Simulation summary

* HfZrN2 (R-3m): r²SCAN density 10.48 g/cm³, energy above competing phases 51 meV/atom, states at Fermi level 0.30 per eV per atom